Formula, Space group, Theory, Energy of formation [eV per atom], lab value
cubic Ce₃TlN, Pm3̄m, DFT (r2SCAN), -0.95, -
T′-La2PdO4, I4/mmm, DFT (r2SCAN), -2.83, -
orthorhombic NaAuCO₃, Cmmm, HSE06+D3, -1.19, -
CsBaBr3, Pnma, DFT (r2SCAN), -2.33, -
cubic Mn₂PdSn, F4̄3m, DFT-PBE, -0.08, -
KAgO2, Cmcm, hybrid DFT (HSE06), -0.56, -
Pb2ZnTeO6, R-3, DFT (r2SCAN), -1.30, -
monoclinic Ti₆Mn₇H₂, C2, DFT (r2SCAN), -0.17, -
orthorhombic Ba₂SnBr₃Cl₃, P2₁2₁2₁, HSEsol, -2.08, -
Sc6CoBi2, P-62m, DFT-PBEsol, -0.51, -
rhombohedral SrHgHf₂O₆, R32, DFT (r2SCAN), -2.99, -
monoclinic AlTaP₂N₆, C2/c, DFT (r2SCAN), -0.93, -
BaTe, Cmcm, DFT-PBE, -1.71, "BaTe (NaCl type (B1), Fm-3m): formation enthalpy = -266 kJ/mol (298 K)"
KAg2LaTe4, Cc, r²SCAN+rVV10, -0.89, -
trigonal Ca₂PdBr₂, P3̄m1, optB86b-vdW, -1.40, -
rhombohedral BaSrBi₂O₆, R3, DFT (r2SCAN), -1.98, -
Y2Cu2TeSe3, Cm, hybrid DFT (HSE06), -1.37, -
Ba4Bi2O, I4mm, DFT-PBE, -1.47, -
monoclinic Rb₃SiS₃, C2/m, r²SCAN+rVV10, -1.34, -
rhombohedral RbVF₃, R3̄m, r²SCAN+rVV10, -3.09, -
hexagonal Ni₃Fe₂TeO₉, P6₃cm, DFT (r2SCAN), -1.30, -
triclinic MgIrO₃, P1̄, r²SCAN+rVV10, -1.67, -
Gd2CuO4, I4/mmm, r²SCAN+rVV10, -2.94, -
cubic Li₃TlSnSe₄, P4̄3m, DFT (r2SCAN), -0.90, -